Computed values

PBEsol run on TaNbInC [P-6m2] finished: elastic constant C33 = 299.0 GPa, elastic constant C44 = 116.5 GPa, Poisson's ratio (Hill average) = 0.246, longitudinal speed of sound in a polycrystal = 5.492 km/s, transverse speed of sound in a polycrystal = 3.185 km/s, elastic Debye temperature = 423.1 K
PBEsol run on BaTiAs2 [P63/mmc] finished: elastic constant C33 = 126.2 GPa, elastic constant C44 = 56.27 GPa, Poisson's ratio (Hill average) = 0.282, longitudinal speed of sound in a polycrystal = 4.411 km/s, transverse speed of sound in a polycrystal = 2.429 km/s, elastic Debye temperature = 281.1 K
PBEsol+D3(BJ) run on ordered GaTe0.5S0.5 [P63mc] finished: elastic constant C33 = 60.80 GPa, elastic constant C44 = 13.83 GPa, Poisson's ratio (Hill average) = 0.263
PBEsol run on Ti4ZrC4 [I4/m] finished: elastic constant C33 = 497.6 GPa, elastic constant C44 = 140.7 GPa, Poisson's ratio (Hill average) = 0.205, longitudinal speed of sound in a polycrystal = 8.958 km/s, transverse speed of sound in a polycrystal = 5.454 km/s, elastic Debye temperature = 791.4 K
PBEsol run on NbMo4Pt2Ru [P-4m2] finished: elastic constant C33 = 484.3 GPa, elastic constant C44 = 57.09 GPa, Poisson's ratio (Hill average) = 0.349, longitudinal speed of sound in a polycrystal = 5.379 km/s, transverse speed of sound in a polycrystal = 2.592 km/s, elastic Debye temperature = 349.6 K
PBEsol run on ScCu2NiB [P4/mmm] finished: elastic constant C33 = 318.1 GPa, elastic constant C44 = 29.64 GPa, Poisson's ratio (Hill average) = 0.361, longitudinal speed of sound in a polycrystal = 5.771 km/s, transverse speed of sound in a polycrystal = 2.690 km/s, elastic Debye temperature = 391.1 K
PBEsol run on HfNi6Al [P4/mmm] finished: elastic constant C33 = 270.8 GPa, elastic constant C44 = 134.3 GPa, Poisson's ratio (Hill average) = 0.301, longitudinal speed of sound in a polycrystal = 5.744 km/s, transverse speed of sound in a polycrystal = 3.067 km/s, elastic Debye temperature = 449.8 K
PBEsol run on Ti3ZnAl3Si2 [P-62m] finished: elastic constant C33 = 163.6 GPa, elastic constant C44 = 93.07 GPa, Poisson's ratio (Hill average) = 0.279, longitudinal speed of sound in a polycrystal = 7.120 km/s, transverse speed of sound in a polycrystal = 3.943 km/s, elastic Debye temperature = 532.8 K